beta′-TaRu | r²SCAN | density 14.89 g/cm³ | cohesive energy 7.48 eV/atom | states at Fermi level 0.919 per eV per atom [measured: density 14.83 g/cm³ (L1_0)]
MgZr12Al3 (Im-3m) | r²SCAN | density 5.85 g/cm³ | energy above competing phases 6 meV/atom | cohesive energy 5.28 eV/atom | states at Fermi level 0.73 per eV per atom
Ba2Gd2Co6B6Br (Amm2) | r²SCAN | density 7.00 g/cm³ | energy above competing phases 38 meV/atom | cohesive energy 5.19 eV/atom | states at Fermi level 0.43 per eV per atom
ordered Hf0.875Zr0.125O2 (P-1) | r²SCAN | density 9.55 g/cm³ | energy above competing phases 0 meV/atom | cohesive energy 7.78 eV/atom